Calculated properties

KTe2Zr (R3m, No. 160)
functional: optB88-vdW
D(E) averaged from about 0.4 eV below to about 0.4 eV above EF: 0.570 states/eV per atom

Cu2NiZn3 (P-3m1, No. 164)
functional: GGA-PBEsol
D(E) averaged from about 0.4 eV below to about 0.4 eV above EF: 0.348 states/eV per atom

Ca2Si2SrZn2 (R-3m, No. 166)
functional: r2SCAN+SOC
D(E) averaged from about 0.4 eV below to about 0.4 eV above EF: 0.393 states/eV per atom

Al2Ni3Pt4 (C2/m, No. 12), gold on the platinum site (AuPt) (next to 4 Al, 4 Ni and 4 Pt), 1 of 16 replaced
functional: vdW-DF
D(E) averaged from about 0.4 eV below to about 0.4 eV above EF: 0.989 states/eV per atom

Au2Y (I4/mmm, No. 139), zinc on the gold site (ZnAu), 1 of 18 replaced
functional: HSE06 hybrid DFT
D(E) averaged from about 0.4 eV below to about 0.4 eV above EF: 0.297 states/eV per atom

AgMgPd2 (P4/mmm, No. 123), neutral magnesium monovacancy (VMg), 32-atom simulation cell
functional: r2SCAN+rVV10+SOC
D(E) averaged from about 0.4 eV below to about 0.4 eV above EF: 0.359 states/eV per atom

AgB2Ba2O6 (C2/m, No. 12), silicon on the boron site (SiB), 1 of 6 replaced
functional: r2SCAN+SOC
remark: doubtful: the average over energy may be far from the value at the Fermi level itself, and can even change the other way
D(E) averaged from about 0.4 eV below to about 0.4 eV above EF: 0.117 states/eV per atom

MoTa7 (P4/mmm, No. 123), rhenium on the molybdenum site (ReMo), 1 of 4 replaced
functional: rev-vdW-DF2
D(E) averaged from about 0.4 eV below to about 0.4 eV above EF: 1.174 states/eV per atom